Relaxed structures from a DFT study of the etch step (*Si)(*SiH)2Si(CH3) + HF(g) → (*Si)(*SiH)SiF(CH3) + *SiH2 (HF breaking the Si-Si chain bond) on Si(110), with one H on each top Si atom

They can include metastable forms, forms that only their symmetry keeps from distorting, and reference structures, such as a clean host or a free molecule. Many lattices were held, and may come from another functional. Learned potentials proposed many of the starting structures, and made any amorphous part.

A slab (1 C, 1 F, 27 H and 60 Si atoms), relaxed in r2SCAN+rVV10 with the first 24 atoms held:
89
Lattice="11.531 0 0 0 10.8715 0 0 0 25" pbc="T T F"
H 0 0.874 6
H 3.844 0.874 6
H 7.687 0.874 6
H 1.922 3.203 6
H 5.766 3.203 6
H 9.609 3.203 6
H 0 6.309 6
H 3.844 6.309 6
H 7.687 6.309 6
H 1.922 8.639 6
H 5.766 8.639 6
H 9.609 8.639 6
Si 0 0 7.214
Si 3.844 0 7.214
Si 7.687 0 7.214
Si 1.922 4.077 7.214
Si 5.766 4.077 7.214
Si 9.609 4.077 7.214
Si 0 5.436 7.214
Si 3.844 5.436 7.214
Si 7.687 5.436 7.214
Si 1.922 9.513 7.214
Si 5.766 9.513 7.214
Si 9.609 9.513 7.214
Si -0.001 1.362 9.124
Si 3.845 1.36 9.127
Si 7.686 1.36 9.127
Si 1.923 2.715 9.125
Si 5.766 2.719 9.133
Si 9.608 2.716 9.126
Si -0.001 6.795 9.127
Si 3.845 6.795 9.123
Si 7.686 6.794 9.126
Si 1.922 8.153 9.126
Si 5.766 8.154 9.126
Si 9.607 8.154 9.127
Si 3.845 0.005 11.048
Si 7.685 0.008 11.049
Si 11.53 0.005 11.04
Si 1.924 4.071 11.044
Si 9.606 4.071 11.045
Si 0 5.425 11.037
Si 3.846 5.43 11.035
Si 7.686 5.431 11.041
Si 1.92 9.52 11.038
Si 5.766 9.52 11.04
Si 9.609 9.519 11.041
Si 5.766 4.07 11.063
Si -0.001 6.783 12.95
Si 3.842 6.815 12.928
Si 7.69 6.798 12.948
Si 9.616 8.145 12.945
Si 1.911 8.151 12.944
Si 3.849 1.36 12.975
Si 7.682 1.361 12.977
Si 11.529 1.357 12.963
Si 1.922 2.712 12.965
Si 5.764 2.734 13.01
Si 9.608 2.717 12.968
Si 5.771 8.159 12.952
Si 3.841 5.438 14.816
Si 1.92 4.093 14.864
Si 5.769 4.107 14.935
Si 9.601 4.094 14.87
Si 11.527 5.429 14.869
Si 7.687 5.451 14.863
Si 1.914 9.501 14.858
Si 5.767 9.507 14.874
Si 9.621 9.495 14.859
Si 3.835 10.835 14.865
Si 7.703 10.831 14.865
Si 0 10.851 14.865
H 3.77 6.349 16.017
H 0.001 0.844 16.084
H 3.801 0.808 16.096
H 7.748 0.801 16.098
H 1.945 3.233 16.087
H 9.598 3.223 16.085
H 0.004 6.307 16.078
H 7.713 6.331 16.07
H 1.911 8.625 16.07
H 5.766 8.625 16.081
H 9.624 8.624 16.073
H 6.508 2.414 16.621
C 5.725 3.172 16.569
H 4.759 2.683 16.714
H 4.9 6.351 17.242
H 5.877 3.888 17.383
F 5.485 6.317 17.967

A slab (1 C, 1 F, 27 H and 60 Si atoms), relaxed in r2SCAN+rVV10 with the first 24 atoms held:
89
Lattice="11.531 0 0 0 10.8715 0 0 0 25" pbc="T T F"
H 0 0.874 6
H 3.844 0.874 6
H 7.687 0.874 6
H 1.922 3.203 6
H 5.766 3.203 6
H 9.609 3.203 6
H 0 6.309 6
H 3.844 6.309 6
H 7.687 6.309 6
H 1.922 8.639 6
H 5.766 8.639 6
H 9.609 8.639 6
Si 0 0 7.214
Si 3.844 0 7.214
Si 7.687 0 7.214
Si 1.922 4.077 7.214
Si 5.766 4.077 7.214
Si 9.609 4.077 7.214
Si 0 5.436 7.214
Si 3.844 5.436 7.214
Si 7.687 5.436 7.214
Si 1.922 9.513 7.214
Si 5.766 9.513 7.214
Si 9.609 9.513 7.214
Si 0 1.363 9.123
Si 3.845 1.361 9.126
Si 7.686 1.36 9.127
Si 1.923 2.717 9.125
Si 5.765 2.72 9.135
Si 9.608 2.715 9.124
Si 0.001 6.795 9.126
Si 3.845 6.794 9.125
Si 7.686 6.795 9.123
Si 1.924 8.154 9.126
Si 5.766 8.154 9.126
Si 9.609 8.153 9.126
Si 0.002 0.005 11.039
Si 3.846 0.008 11.049
Si 7.686 0.007 11.048
Si 1.925 4.071 11.045
Si 9.608 4.072 11.042
Si 0.001 5.425 11.037
Si 3.845 5.432 11.04
Si 7.685 5.429 11.034
Si 1.923 9.519 11.039
Si 5.766 9.52 11.04
Si 9.611 9.521 11.037
Si 5.764 4.07 11.067
Si 0.001 6.784 12.949
Si 3.839 6.801 12.945
Si 7.69 6.813 12.927
Si 1.915 8.148 12.945
Si 5.761 8.157 12.95
Si 9.62 8.151 12.942
Si 0.003 1.356 12.964
Si 3.851 1.361 12.978
Si 7.683 1.361 12.976
Si 1.925 2.717 12.969
Si 5.768 2.735 13.017
Si 9.611 2.712 12.962
Si 7.693 5.435 14.814
Si 1.931 4.097 14.868
Si 5.76 4.111 14.944
Si 9.613 4.091 14.862
Si 0.004 5.43 14.868
Si 3.842 5.457 14.861
Si 1.912 9.495 14.861
Si 5.766 9.506 14.872
Si 9.618 9.499 14.857
Si 3.832 10.831 14.867
Si 7.697 10.834 14.865
Si 0.001 10.851 14.866
H 7.779 6.35 16.012
H 3.795 0.8 16.099
H 7.731 0.803 16.098
H 11.528 0.844 16.084
H 1.936 3.228 16.085
H 9.584 3.23 16.084
H 3.809 6.34 16.065
H 11.526 6.309 16.077
H 1.908 8.621 16.072
H 5.767 8.624 16.078
H 9.62 8.623 16.068
C 5.785 3.193 16.588
H 4.936 2.511 16.678
H 6.705 2.617 16.709
H 6.629 6.426 17.174
H 5.725 3.93 17.395
F 6.001 6.391 17.863

A slab (1 C, 1 F, 27 H and 60 Si atoms), relaxed in r2SCAN+rVV10 with the first 24 atoms held:
89
Lattice="11.531 0 0 0 10.8715 0 0 0 25" pbc="T T F"
H 0 0.874 6
H 3.844 0.874 6
H 7.687 0.874 6
H 1.922 3.203 6
H 5.766 3.203 6
H 9.609 3.203 6
H 0 6.309 6
H 3.844 6.309 6
H 7.687 6.309 6
H 1.922 8.639 6
H 5.766 8.639 6
H 9.609 8.639 6
Si 0 0 7.214
Si 3.844 0 7.214
Si 7.687 0 7.214
Si 1.922 4.077 7.214
Si 5.766 4.077 7.214
Si 9.609 4.077 7.214
Si 0 5.436 7.214
Si 3.844 5.436 7.214
Si 7.687 5.436 7.214
Si 1.922 9.513 7.214
Si 5.766 9.513 7.214
Si 9.609 9.513 7.214
Si 0 1.362 9.124
Si 3.845 1.361 9.127
Si 7.686 1.361 9.126
Si 1.923 2.716 9.126
Si 5.766 2.719 9.134
Si 9.608 2.716 9.125
Si 0 6.795 9.125
Si 3.845 6.795 9.123
Si 7.687 6.794 9.126
Si 1.923 8.154 9.126
Si 5.766 8.155 9.126
Si 9.609 8.153 9.126
Si 0.002 0.008 11.043
Si 3.844 0.008 11.049
Si 7.688 0.006 11.046
Si 1.923 4.071 11.046
Si 9.608 4.071 11.044
Si 0 5.425 11.035
Si 3.845 5.429 11.034
Si 7.686 5.43 11.04
Si 1.921 9.52 11.039
Si 5.766 9.522 11.039
Si 9.612 9.52 11.038
Si 5.767 4.069 11.065
Si 3.841 6.812 12.928
Si 7.691 6.805 12.942
Si 11.528 6.781 12.948
Si 1.91 8.148 12.944
Si 9.617 8.15 12.943
Si 5.768 8.159 12.949
Si 0.003 1.36 12.969
Si 3.846 1.361 12.978
Si 7.687 1.358 12.973
Si 1.924 2.723 12.975
Si 5.769 2.725 13.009
Si 9.61 2.717 12.969
Si 3.855 5.434 14.815
Si 1.92 4.104 14.88
Si 5.778 4.102 14.927
Si 9.603 4.098 14.867
Si 11.523 5.439 14.875
Si 7.689 5.454 14.851
Si 1.912 9.494 14.861
Si 5.766 9.509 14.869
Si 9.619 9.496 14.861
Si 0 10.85 14.87
Si 3.831 10.832 14.866
Si 7.7 10.835 14.865
H 3.881 6.35 16.016
H 0.001 0.842 16.09
H 3.794 0.8 16.099
H 7.729 0.807 16.096
H 1.95 3.241 16.099
H 9.59 3.229 16.084
H 7.707 6.329 16.064
H 11.511 6.328 16.072
H 1.912 8.613 16.07
H 5.768 8.627 16.076
H 9.62 8.622 16.072
C 5.772 3.199 16.581
H 4.913 2.532 16.679
H 6.683 2.612 16.714
H 2.718 6.203 17.193
H 5.723 3.941 17.385
F 2.103 6.062 17.878

A slab (1 C, 1 F, 27 H and 60 Si atoms), relaxed in r2SCAN+rVV10 with the first 24 atoms held:
89
Lattice="11.531 0 0 0 10.8715 0 0 0 25" pbc="T T F"
H 0 0.874 6
H 3.844 0.874 6
H 7.687 0.874 6
H 1.922 3.203 6
H 5.766 3.203 6
H 9.609 3.203 6
H 0 6.309 6
H 3.844 6.309 6
H 7.687 6.309 6
H 1.922 8.639 6
H 5.766 8.639 6
H 9.609 8.639 6
Si 0 0 7.214
Si 3.844 0 7.214
Si 7.687 0 7.214
Si 1.922 4.077 7.214
Si 5.766 4.077 7.214
Si 9.609 4.077 7.214
Si 0 5.436 7.214
Si 3.844 5.436 7.214
Si 7.687 5.436 7.214
Si 1.922 9.513 7.214
Si 5.766 9.513 7.214
Si 9.609 9.513 7.214
Si 0.02 1.377 9.11
Si 3.852 1.369 9.124
Si 7.676 1.368 9.125
Si 1.935 2.726 9.12
Si 9.609 2.706 9.118
Si 3.848 6.781 9.14
Si 7.675 6.786 9.12
Si 11.524 6.792 9.118
Si 1.921 8.138 9.117
Si 5.761 8.152 9.124
Si 9.601 8.153 9.123
Si 5.769 2.74 9.177
Si 0.028 0.029 11.02
Si 7.668 0.027 11.05
Si 9.599 4.058 11.031
Si 7.689 5.428 11.036
Si 11.521 5.408 11.014
Si 1.925 9.495 11.028
Si 5.752 9.526 11.03
Si 9.628 9.595 10.979
Si 3.826 10.867 11.026
Si 1.924 4.063 11.05
Si 3.851 5.413 11.064
Si 5.76 4.051 11.175
Si 7.805 6.951 12.808
Si 11.527 6.806 12.884
Si 1.947 8.085 12.912
Si 5.794 8.145 12.921
Si 9.695 8.271 12.873
Si 3.785 1.287 12.984
Si 7.651 1.352 13.005
Si 11.506 1.358 12.962
Si 1.897 2.708 12.976
Si 9.577 2.716 12.965
Si 3.895 6.744 12.992
Si 5.684 2.651 13.146
H 6.548 4.949 14.201
Si 7.797 5.622 14.669
Si 1.85 4.135 14.844
Si 9.59 4.145 14.825
Si 11.492 5.489 14.804
Si 1.862 9.401 14.822
Si 3.788 10.691 14.827
Si 3.831 5.402 14.944
Si 5.774 9.459 14.851
Si 9.62 9.519 14.857
Si 0.013 10.843 14.859
Si 7.679 10.827 14.888
Si 5.336 3.617 15.338
H 7.513 6.365 15.925
H 11.501 6.362 16.017
H 1.829 8.535 16.038
H 9.637 8.575 16.015
H 3.701 0.548 16.11
H 0.08 0.829 16.082
H 7.666 0.82 16.108
H 1.701 3.289 16.065
H 9.541 3.348 16.084
H 3.743 6.301 16.137
H 5.777 8.568 16.051
F 6.748 3.794 16.152
H 3.488 2.436 16.658
C 4.524 2.73 16.782
H 5.12 1.871 17.096
H 4.577 3.479 17.583

A slab (1 C, 1 F, 27 H and 60 Si atoms), relaxed in r2SCAN+rVV10 with the first 24 atoms held:
89
Lattice="11.531 0 0 0 10.8715 0 0 0 25" pbc="T T F"
H 0 0.874 6
H 3.844 0.874 6
H 7.687 0.874 6
H 1.922 3.203 6
H 5.766 3.203 6
H 9.609 3.203 6
H 0 6.309 6
H 3.844 6.309 6
H 7.687 6.309 6
H 1.922 8.639 6
H 5.766 8.639 6
H 9.609 8.639 6
Si 0 0 7.214
Si 3.844 0 7.214
Si 7.687 0 7.214
Si 1.922 4.077 7.214
Si 5.766 4.077 7.214
Si 9.609 4.077 7.214
Si 0 5.436 7.214
Si 3.844 5.436 7.214
Si 7.687 5.436 7.214
Si 1.922 9.513 7.214
Si 5.766 9.513 7.214
Si 9.609 9.513 7.214
Si 3.855 1.368 9.125
Si 7.679 1.368 9.125
Si 11.511 1.377 9.11
Si 1.922 2.706 9.118
Si 9.596 2.726 9.12
Si 0.007 6.792 9.118
Si 3.856 6.785 9.12
Si 7.683 6.781 9.14
Si 9.61 8.138 9.117
Si 1.931 8.153 9.123
Si 5.771 8.152 9.124
Si 5.762 2.74 9.178
Si 3.864 0.026 11.05
Si 11.503 0.029 11.02
Si 1.932 4.057 11.033
Si 9.608 4.063 11.05
Si 0.01 5.407 11.014
Si 3.841 5.427 11.037
Si 5.78 9.525 11.03
Si 9.607 9.494 11.028
Si 1.904 9.594 10.98
Si 7.706 10.866 11.027
Si 7.679 5.411 11.064
Si 5.77 4.05 11.176
Si 3.726 6.949 12.809
Si 0.003 6.805 12.884
Si 5.737 8.143 12.921
Si 9.583 8.084 12.912
Si 1.835 8.27 12.874
Si 7.746 1.287 12.985
Si 0.024 1.356 12.962
Si 3.88 1.351 13.005
Si 1.953 2.714 12.966
Si 9.634 2.708 12.976
Si 7.635 6.742 12.992
Si 5.846 2.651 13.148
H 4.984 4.949 14.209
Si 3.732 5.621 14.672
Si 1.94 4.143 14.827
Si 9.681 4.135 14.844
Si 0.039 5.488 14.804
Si 9.667 9.399 14.823
Si 7.742 10.69 14.827
Si 7.699 5.402 14.945
Si 1.91 9.518 14.857
Si 5.757 9.457 14.85
Si 3.852 10.824 14.888
Si 11.516 10.841 14.86
Si 6.194 3.616 15.341
H 4.011 6.366 15.927
H 0.029 6.361 16.017
H 9.699 8.533 16.04
H 1.895 8.572 16.015
H 7.826 0.546 16.111
H 3.864 0.818 16.108
H 11.45 0.828 16.082
H 1.989 3.347 16.087
H 9.831 3.288 16.064
H 7.787 6.302 16.137
H 5.756 8.566 16.051
F 4.784 3.792 16.158
H 8.046 2.432 16.655
C 7.012 2.731 16.783
H 6.414 1.876 17.104
H 6.969 3.483 17.582

A slab (1 C, 1 F, 27 H and 60 Si atoms), relaxed in r2SCAN+rVV10 with the first 24 atoms held:
89
Lattice="11.531 0 0 0 10.8715 0 0 0 25" pbc="T T F"
H 0 0.874 6
H 3.844 0.874 6
H 7.687 0.874 6
H 1.922 3.203 6
H 5.766 3.203 6
H 9.609 3.203 6
H 0 6.31 6
H 3.844 6.31 6
H 7.687 6.31 6
H 1.922 8.639 6
H 5.766 8.639 6
H 9.609 8.639 6
Si 0 0 7.214
Si 3.844 0 7.214
Si 7.687 0 7.214
Si 1.922 4.077 7.214
Si 5.766 4.077 7.214
Si 9.609 4.077 7.214
Si 0 5.436 7.214
Si 3.844 5.436 7.214
Si 7.687 5.436 7.214
Si 1.922 9.513 7.214
Si 5.766 9.513 7.214
Si 9.609 9.513 7.214
Si 0.008 1.371 9.118
Si 3.849 1.365 9.117
Si 7.688 1.364 9.125
Si 1.929 2.722 9.119
Si 5.771 2.728 9.147
Si 9.608 2.719 9.131
Si 3.848 6.8 9.126
Si 7.681 6.78 9.148
Si 11.518 6.79 9.119
Si 1.909 8.137 9.112
Si 5.773 8.151 9.123
Si 9.601 8.154 9.13
Si 0.012 0.028 11.038
Si 7.696 0.019 11.048
Si 1.927 4.09 11.026
Si 3.851 5.439 11.043
Si 11.52 5.428 11.03
Si 1.91 9.49 11.021
Si 5.782 9.516 11.033
Si 9.629 9.548 11.025
Si 3.829 10.821 10.987
Si 5.75 4.065 11.1
Si 9.6 4.074 11.053
Si 7.683 5.428 11.092
Si 3.764 1.254 12.906
Si 11.509 1.42 12.942
Si 1.928 2.72 12.925
Si 0.004 6.799 12.929
Si 1.936 8.109 12.923
Si 9.647 8.217 12.946
Si 7.659 1.373 12.977
Si 5.655 2.606 12.971
Si 9.567 2.771 13.007
Si 3.896 6.785 12.967
Si 7.735 6.847 12.974
Si 5.797 8.167 12.953
Si 0.04 0.051 14.826
Si 2.011 4.106 14.811
Si 0.11 5.441 14.828
Si 1.869 9.454 14.819
Si 3.789 10.755 14.817
Si 7.683 0.007 14.878
Si 9.691 4.165 14.913
Si 3.973 5.419 14.882
Si 5.774 9.512 14.869
Si 9.649 9.612 14.856
Si 5.43 3.585 15.1
Si 8.207 5.973 15.101
F 7.013 3.651 15.484
H 9.063 7.03 15.694
H 3.675 0.71 16.041
H 1.914 3.243 16.026
H 7.021 5.94 15.994
H 0.151 6.316 16.04
H 1.823 8.603 16.046
H 0.102 0.892 16.06
H 7.674 0.878 16.092
H 9.701 3.308 16.134
H 3.902 6.258 16.118
H 5.776 8.627 16.074
H 9.738 8.844 16.128
C 4.877 2.798 16.707
H 3.81 2.63 16.825
H 5.421 1.871 16.897
H 5.197 3.533 17.458
